Calculated properties

Calculations on a Zn atom (bonded to 4 O; 3.19 Å from the defect) at interstitial H (charge -1; as H on metal; nearest metals Zn at 1.8 Å, In at 1.9 Å, In at 2.3 Å, Zn at 2.8 Å and Zn at 3.2 Å) in a-InZnO (In:Zn = 1:2) with HSE06 on r2SCAN geometries (remark: such values missed their lab check; a learned potential made the glass; usually not the lowest form at this charge; includes a lasting rearrangement of the glass) yield a ⁶⁷Zn quadrupole coupling C_Q (eQV_zz/h) of 18.8 MHz.
With r2SCAN with semicore states, we obtain for a Zn atom (bonded to 4 O at 1.95 to 2.05 Å) in a-GaZnO (Ga:Zn = 1:5) (pristine, quenched model 4) (remark: such values missed their lab check; a learned potential made the glass) a ⁶⁷Zn quadrupole coupling C_Q (eQV_zz/h) of -15.4 MHz.
Calculations on a Zn atom (bonded to 4 O; 3.00 Å from the defect) at interstitial H (charge -1; as H on metal; nearest metals Zn at 1.6 Å, Zn at 1.9 Å, Zn at 2.1 Å, Zn at 3.0 Å and Zn at 3.1 Å) in amorphous In-Zn oxide (In:Zn = 1:5) with HSE06 on r2SCAN geometries (remark: such values missed their lab check; a learned potential made the glass; usually not the lowest form at this charge; the sign means little, as η is near 1) yield a ⁶⁷Zn quadrupole coupling C_Q (eQV_zz/h) of -12.0 MHz.
With r2SCAN with semicore states, we obtain for a Zn atom (bonded to 5 O at 2.00 to 2.14 Å) in amorphous In-Ga-Zn oxide (In:Ga:Zn = 2:1:3) (defect-free, quenched sample 7) (remark: such values missed their lab check; a learned potential made the glass) a ⁶⁷Zn quadrupole coupling C_Q (eQV_zz/h) of 7.4 MHz.
Calculations on a Zn atom (bonded to 4 O at 1.93 to 2.09 Å) (the higher in coupling of 2 such) in a-GaZnO (Ga:Zn = 1:2) (pristine, quenched model 7) with LAK on r2SCAN geometries (remark: such values missed their lab check; a learned potential made the glass) yield a ⁶⁷Zn quadrupole coupling C_Q (eQV_zz/h) of 16.4 MHz.
With LAK on r2SCAN geometries, we obtain for a Zn atom (bonded to 3 O; to 4 O without the defect; 1.47 Å from the defect) at an O vacancy with one H 3.0 Å away (charge -1; as H on metal; the missing O was bonded to 1 In and 3 Zn; the metals nearest to the vacant site are Zn at 1.4 Å, Zn at 1.5 Å, In at 2.1 Å, Zn at 2.5 Å and Zn at 3.2 Å) in a-InZnO (In:Zn = 1:3) (remark: such values missed their lab check; a learned potential made the glass; it may ionize in a larger cell; metals trap two of the electrons, and in HSE06 such forms are almost never as stable as charge +1) a ⁶⁷Zn quadrupole coupling C_Q (eQV_zz/h) of 14.7 MHz.